According to DFT (PBEsol), a rock salt LiH(110) slab (18.3 Å thick) has a z_max − z_min of the slab's atomic positions of 16.95 Å.

At the DFT (PBEsol) level, neutral V(Ge) in Ge1 Si1 [P3m1] (36-atom supercell) (remark: doubtful: the moment doesn't fit the electron count, so bands are partly filled on this k-mesh) shows a net spin magnetization integrated over the cell of 0.500 μB and a maximum spin magnetic moment on a single atom of 0.089 μB.

According to MACE-MPA-0 (machine-learned potential), Al2 Ga1 In1 O6 [R3] has a formation energy from the elements of -2.47 eV per atom.

According to HSE06 hybrid DFT, H2 Na1 O2 Rb1 [Pm] (+1% biaxial strain in the (001) plane, indexed on the ordered cell) has a calculated largest energy gap near the Fermi level of 4.106 eV and a calculated ε(lowest unoccupied) − ε(highest occupied) of 4.106 eV.

According to PET-MAD-S 1.6 (machine-learned potential), Bi(W) (site 2 of 2) in Nb1 S8 Ta1 W2 [P1] (substituted fraction x = 1/4) (remark: doubtful: it includes the strain energy of another functional's geometry) has a ΔE_sub of 4.57 eV.

According to revPBE+D3, Bi1 S1 Sb1 Te2 [R3m] has a hole effective mass m_h* harmonically averaged over directions of 0.208 m_0.

At the PET-OMat-S (machine-learned potential) level, Ga1 In1 Se3 [R3c] shows a cell volume per atom of 24.6 Å³ per atom.

At the DFT-LDA level, a neutral Ir vacancy in IrPt [R-3m] (32-atom cell) shows a D(E) averaged from about 0.4 eV below to about 0.4 eV above E_F of 1.275 states/eV per atom.

According to DFT-LDA, an Al1 Nb1 O4(010) slab [Cmmm] (9.7 Å thick) has an avg. NN distance r_NN of 1.882 Å and a z_max − z_min of the slab's atomic positions of 8.948 Å.

According to DFT (PBEsol), a neutral Ge-on-Ga antisite in Li2Ga2SiGe [P-4m2] (24-atom cell) has a D(E) averaged from about 0.4 eV below to about 0.4 eV above E_F of 0.181 states/eV per atom.

According to PW91, ZrNb2 [Fmmm] has an electronic DOS g(E_F) of 1.595 states/eV per atom and a ⟨v_F⟩ of 3.994 10⁵ m/s.

At the DFT-LDA level, a nanosheet of In1 Sb1 Se3 [R3m] (number of layers: 1) (remark: doubtful) shows an ionisation energy of 5.34 eV.